At the r2SCAN ΔSCF on r2SCAN+rVV10 geometries level, a C atom (in C7H10NZr; bonded to 2 H, N and Zr) of the adsorbed product of the step O-Zr(C5H5)(NMe2)2* → O-Zr(C5H5)(NMeCH2)* + HNMe2 (earlier: ZrCp(NMe2)3 binds at O-H and loses NMe2 as HNMe2) on hydroxylated monoclinic ZrO2(-111) surface (4.5 bridging OH/nm²) (coverage 0.75 per nm²) (remark: its lab check passed, but had no case like this; the product may have lower forms) shows a C 1s core ionization energy (relative to the vacuum level of the surface with no adsorbate, calibrated using one experimental peak) of 288.02 eV.

According to PBEsol on r2SCAN geometries, Sb on Al's site in RhAl [Pm-3m] (remark: not checked against measurements) has a solution energy of Sb relative to bulk Sb and bulk Al of 3.08 eV.

According to r2SCAN+rVV10, a gain peak (mostly the C-H stretch of CH3 bonded to N; the lower in wavenumber of 2 such) in the infrared difference spectrum (after less before, reacting groups only, field normal to the surface, 20 cm-1 line width) of the step SiMe3(NMe2) → SiMe3* + NMe2* on bare Mo(110) (1.1 nm² cell) (remark: such values missed their lab check in r2SCAN+rVV10; the product may have lower forms) has a harmonic frequency ω of 2868 cm⁻¹.

According to GGA-PBEsol, Be-doped polar orthorhombic HfO2 (Pca2₁) with Be on 3.12% of cation sites and charge-compensating vacancies on 1.56% of O sites ((001) film at -2% biaxial strain, one quasi-random Hf31BeO63 cell, uniform polarization reversal with the polar and spacer layers swapping roles) (remark: not checked against measurements) has a barrier height for polarization switching of 56.4 meV per formula unit, a ΔE between final and initial polarization states, E_final − E_initial, with dopants kept on their original sites of -10.7 meV per formula unit and a ½ΔP on switching, c-axis component of 53.2 μC/cm².

According to PBEsol ΔSCF on r2SCAN+rVV10 geometries, an N atom (in C2CoNO3; bonded to O and Co) of the adsorbed product of the step Co(CO)3(NO) → Co(CO)2(NO)* + CO on OH-terminated α-cristobalite SiO2(101) bearing 4.9 single Si–OH groups per square nanometer (coverage 0.61 per nm²) (remark: not checked against measurements; the product may have lower forms) has a N 1s CLS vs. gaseous Co(CO)3(NO) (N site bonded to O and Co) of -1.35 eV.

According to r2SCAN+rVV10, the reaction Si-O + HF → Si-F + H-O of one molecule with one Si-O bond in CaMgSi2O6 with an amorphous structure (at one 1.6 Å bond picked for a low transition state, with the attacked Si bonded to 4 O, and the leaving O to 1 Si and 2 Ca at angles of 94° and 134° to the bond, at the transition state) (remark: a learned potential made the glass; other bonds change too; the attacked bond doesn't fully break) has a r(Si_attacked–O_leaving) of 1.67 Å, a distance between the attacked Si and the F of the molecule of 2.42 Å, a separation between the incoming molecule's F and the transferred H of 1.79 Å and a distance of the transferred hydrogen atom from the leaving oxygen atom of 1.01 Å.

At the DD-r2SCAN level, S on O's site next to S on O's site in beta-Ga2O3 [C2/m] (in its lowest form at each charge) (remark: the pair may not be bound; its two charges lie on unlike sites or axes; not checked against measurements) shows a (2+/0) transition level above the valence band of 2.81 eV, a pressure coefficient of the (+2/0) charge transition level with respect to the valence band edge of 9 meV/GPa and a linear pressure coefficient of E_CBM − ε(+2/0) of 36 meV/GPa.

At the RPBE ΔSCF on r2SCAN+rVV10 geometries level, an O atom (in C2H3O; bonded to C, and to 3 Ti of the surface) of reacted acetic acid (split into C2H3O (on Ti) and OH (on Ti)) on clean Ti(0001) (coverage 0.84 per nm²) (remark: not checked against measurements; other products may be lower) shows a ΔBE(O 1s) vs. O bonded to C in AcOH(g) (adsorbate-free surface work function Φ added) of -1.60 eV.

At the r2SCAN+rVV10 level, a Si atom (in Cl3Si; bonded to 3 Cl, and to O of the surface) of reacted SiCl4 (split into Cl3Si (on Cu and O) and Cl (on Cu)) on bare Cu2O(111) (coverage 0.81 per nm²) (remark: another termination may be more stable; the surface is metastable, as it has a lower form; includes a rearrangement of the slab; other products may be lower) shows a shortest Si–Cl bond length of 2.01 Å, a max. Si-Cl bond distance of 2.12 Å, a Si(adsorbate)-O(surface) bond distance of 1.61 Å and a vertical distance above the highest heavy atom of the adsorbate-free surface of 1.6 Å.

According to RPBE on rescaled r2SCAN geometries, interstitial O diffusion in Ti2CN [I41/amd, tetragonal] (at rest O takes a site of N and pushes that atom out) (remark: not checked against measurements; the lowest interstitial has a host atom off its site, which may take a high barrier to reach; in the undisturbed crystal it would dissolve less, bind to vacancies much more strongly and perhaps move faster; reaching this path from the most stable site may cost more) has a classical energy barrier to three-dimensional migration (no ZPE) of 1.95 eV and a migration energy Em for three-dimensional diffusion including r2SCAN ZPE of 1.96 eV.

At the r2SCAN+rVV10 level, an MFM capacitor at V = 0 (film: Pca21 Hf0.5Zr0.5O2 (001), both electrodes: RuO2 (100) with O termination) (8 cation planes thick, ordered alloy, rutile RuO2 strained to fit the film, abrupt single-domain model, polarization counted from cubic fluorite, with 1/2 O removed for each outermost cation at its top interface, polarized away from the top interface) (remark: not checked against measurements; sensitive to spin) shows an internal electric field along the film normal (positive along the polarization) of -2.1 MV/cm.

According to PBE0-D3(BJ)//ωB97X-D3(BJ), the prereaction complex for the ligand exchange GaF3(g) + GeH4(g) → GaHF2(g) + GeH3F(g) (singlet) (remark: not checked against measurements) has a H − H(separated reactants) at 298 K of -33.6 kJ mol⁻¹.

According to ωB97M-V//ωB97X-D3(BJ), the gas-phase proton-transfer reaction TiF4 + PH3 → Ti(PH2)F3 + HF has an Eckart tunnelling factor κ at 100 °C for the highest TS of 1.5, an Eckart tunnelling factor κ at 200 °C for the highest TS of 1.3, an Eckart tunnelling factor κ at 300 °C for the highest TS of 1.2 and an Eckart tunnelling factor κ at 400 °C for the highest TS of 1.1.

At the HSE level, Zn on Hf's site near the interface of amorphous HfO2 on amorphous InGaZn4O7 (1.0 Å into the amorphous HfO2 from interface 2, at a site bonded to 7 O) (remark: one site in one model; a metastable level; not converged with the cell's size; this method missed its lab check) shows a thermodynamic transition level ε(-1/-2) relative to the valence band maximum of amorphous InGaZn4O7 of 1.42 eV, an energy from the -1/-2 transition level up to the amorphous InGaZn4O7 CBM of 1.05 eV, a thermodynamic transition level ε(-1/-2) relative to the valence band maximum of amorphous HfO2 of 1.41 eV and an energy from the -1/-2 transition level up to the amorphous HfO2 CBM of 4.14 eV.

At the RPBE on rescaled r2SCAN geometries level, a free-standing wire, 0.77 nm across and running along [110], of AuAl2 [Fm-3m, cubic] (11 atoms per repeat, as Al7Au4) (remark: this method missed its lab check on elements' work functions) shows a workfunction ϕ of 4.15 eV.

According to r²SCAN, an O atom (bonded to 1 Ga and 3 Zn; 2.55 Å from the defect) at an O vacancy with one H 2.1 Å away (charge -1; as H on metal; the missing O was bonded to 1 Ga and 3 Zn; the metals nearest to the vacant site are Ga at 1.5 Å, Zn at 1.7 Å, Zn at 1.8 Å, Zn at 2.0 Å and Zn at 3.3 Å) in amorphous InGaZnO_x (In/Ga/Zn molar ratio 1/1/2) (remark: not checked against measurements; a learned potential made the glass; it may ionize in a larger cell; metals trap two of the electrons, and in HSE06 such forms are almost never as stable as charge +1; without the cell's charged background, about 0.2 eV higher per unit of positive charge; with the core hole its sign may differ) has an O 1s binding energy shift without final-state effects, relative to the O average in the defect-free film of 0.24 eV and an O 1s binding energy shift in the initial-state approximation, relative to the same atom without the defect of -0.31 eV.

According to r²SCAN, Ru [Fm-3m, cubic] (in shear on (111) along [-1-12], other stresses relaxed) (remark: not checked against measurements; approximate; only a few wavevectors were tested) has a Cauchy stress at the first lattice instability (soft-phonon type) of 17.4 GPa and a shear strain (engineering) at the first loss of stability of 10.4 %.

According to DD-RSH-CAM, Ir incorporated on the Ti sublattice in tetragonal BaTiO3 (remark: the perfect host is probably unstable at 0 K) has a shortest Ir–O bond length, q = +3 of 1.84 Å, an Ir dopant offset from the lattice site at q = +3 of 0.22 Å, a shortest Ir–O bond length, q = +2 of 1.85 Å, an Ir dopant offset from the lattice site at q = +2 of 0.17 Å, a shortest Ir–O bond length, q = +1 of 1.87 Å and an Ir dopant offset from the lattice site at q = +1 of 0.16 Å.

At the optB88-vdW//rev-vdW-DF2 level, Cl-precovered Rh(211) (5.6 Cl per nm²) with adsorbed O2 (1.07 nm² cell) (remark: the same calculation in rev-vdW-DF2 missed its lab check on clean surfaces; an adsorbed state may be short-lived; it may split as it lands) shows an adsorption energy difference from the bare surface (positive if weaker) of 1.16 eV.

At the r²SCAN level, a pair made of Mg incorporated on the Si sublattice and F incorporated on the C sublattice in 4H-SiC [P63mc, hexagonal] (4H polytype, charge -1, on the C site with 4 Si at 1.89 Å and the Si site with 4 C at 1.89 to 1.90 Å, atom: F with 1 Si at 1.64 Å and 1 Mg at 1.90 Å, part of the defect) shows a ground-state partial charge on fluorine from Bader analysis of -0.95 e.

According to HSE06 ΔSCF on r2SCAN+rVV10 geometries, an S atom (bonded to 2 C, and to Hf of the surface) of intact adsorbed thiophene on clean m-HfO2(-111) (coverage 0.76 per nm²) (remark: not checked against measurements) has a core-level S 2p3/2 binding-energy shift (relative to S bonded to 2 C in gaseous thiophene) of -0.11 eV.

According to r2SCAN+rVV10, a perovskite (BaTiO3)_8 cell with Sc occupying 1 and Nb occupying 1 of the Ti positions (lowest arrangement found, stress-free, space group Cm) (remark: not checked against measurements) has a ⟨Sc–X⟩ bond length of 2.104 Å, a shortest Sc bond length of 2.095 Å, an effective coordination number of Sc of 6, a maximum deviation of scandium from its ideal crystallographic position of 0.05 Å and a maximum deviation of oxygen from its ideal crystallographic position of 0.11 Å.

According to LAK on r2SCAN geometries, an O atom (bonded to 2 Ga and 2 Zn; 4.00 Å from the defect) at interstitial H (charge +1; as a hydroxyl; nearest metals Zn at 2.4 Å, Zn at 2.5 Å, Zn at 2.5 Å, Ga at 3.0 Å and Zn at 3.0 Å) in a-Ga-Zn-O (cation ratio Ga:Zn = 1:1) (remark: such values missed their lab check; a learned potential made the glass) has an oxygen-17 quadrupolar coupling C_Q of 1.31 MHz.

At the LC-ωPBE-D3(BJ)/SMD//B3LYP-D4 level, the reaction of the F⁻ anion with Si(OH)2F–OSi(OH)3 (model compound for SiO2) that cleaves the Si–O linkage in water (1 further explicit water, etchant at 1 mol/L, associative path) (remark: this method missed its lab check; the change with temperature is unreliable; with so few waters the barrier may be far off) shows a log10 of the reaction rate per bond in 1/s from the Eyring equation at 80 °C with 1 M etchant of 2.6.